Calculated properties

r2SCAN+U shifted to the HSE06 gap predicts that orthorhombic NiMoO(PO₄)₂ [Pnma, no. 62] has a refractive index for 589 nm light polarised parallel to the a-axis of 2.38, a n (E ∥ b, λ = 589 nm) of 2.00 and a RI at 589 nm (along c) of 2.03.